Simulation summary

orthorhombic KPtNpS₃ (space group Cmcm, #63) by r2SCAN => magnitude of m_s(Pt) with SOC 0.13 Bohr magnetons, magnitude of m_s(Np) with SOC 2.79 Bohr magnetons
orthorhombic UVO₅ (space group Pbcm, #57) by r2SCAN+U => magnitude of m_s(U) with SOC 0.80 Bohr magnetons
cubic Fr₂RbPuCl₆ (space group Fm3̄m, #225) by r2SCAN+rVV10 => magnitude of m_s(Pu) with SOC 4.52 Bohr magnetons, total spin moment M_spin with spin–orbit coupling (SOC) 4.86 μB per formula unit
CaMnSn2Br8 (space group P2/m) by r2SCAN+U+rVV10 => magnitude of m_s(Mn) with SOC 4.57 Bohr magnetons
NaTl2PuI6 (space group R3) by r2SCAN+rVV10 => magnitude of m_s(Pu) with SOC 4.75 Bohr magnetons, total spin moment M_spin with spin–orbit coupling (SOC) 4.87 μB per formula unit
cubic Cs₄TlMn₃Br₁₂ (space group Im3̄m, #229) by r2SCAN+U+rVV10 => magnitude of m_s(Tl) with SOC 0.19 Bohr magnetons, magnitude of m_s(Mn) with SOC 4.43 Bohr magnetons
Cs2Y2US6 (space group C2/m) by r2SCAN+rVV10 => magnitude of m_s(U) with SOC 1.77 Bohr magnetons
tetragonal Sr₂MnIrO₆ (space group I4/m, #87) by r2SCAN+U => magnitude of m_s(Mn) with SOC 3.35 Bohr magnetons, magnitude of m_s(Ir) with SOC 0.72 Bohr magnetons, magnitude of m_s(O) with SOC 0.11 Bohr magnetons
orthorhombic ScVSb (space group Pnma, #62) by r2SCAN => magnitude of m_s(V) with SOC 2.06 Bohr magnetons
monoclinic Y₈CoAu₂ (space group C2/m, #12) by r2SCAN => magnitude of m_s(Co) with SOC 1.54 Bohr magnetons
trigonal NaRhTeO₆ (space group P3̄1c, #163) by r2SCAN => magnitude of m_s(Rh) with SOC 0.85 Bohr magnetons, total spin moment M_spin with spin–orbit coupling (SOC) 1.99 μB per formula unit
monoclinic KRhNpSe₃ (space group P2₁/m, #11) by r2SCAN+rVV10 => magnitude of m_s(Rh) with SOC 0.37 Bohr magnetons, magnitude of m_s(Np) with SOC 3.22 Bohr magnetons
Hf4MnFe3 (space group P4/mmm) by r2SCAN => magnitude of m_s(Mn) with SOC 2.92 Bohr magnetons, magnitude of m_s(Fe) with SOC 1.12 Bohr magnetons, total spin moment M_spin with spin–orbit coupling (SOC) 1.49 μB per formula unit
Sr2MnPt3Si4 (space group P-4m2) by r2SCAN => magnitude of m_s(Mn) with SOC 3.59 Bohr magnetons, total spin moment M_spin with spin–orbit coupling (SOC) 3.40 μB per formula unit
monoclinic TiFe₂Pt₈ (space group C2/m, #12) by r2SCAN => magnitude of m_s(Ti) with SOC 0.19 Bohr magnetons, magnitude of m_s(Fe) with SOC 3.41 Bohr magnetons, total spin moment M_spin with spin–orbit coupling (SOC) 7.77 μB per formula unit
tetragonal NiPt₂Au (space group P4mm, #99) by r2SCAN => magnitude of m_s(Ni) with SOC 0.93 Bohr magnetons, total spin moment M_spin with spin–orbit coupling (SOC) 1.36 μB per formula unit